{"formula": "intermetallic Ta3MoCo3Al", "sg": "P-6m2", "xc": "GGA-PBEsol", "DOS near EF (about ±0.2 eV) [states/eV per atom]": 0.821}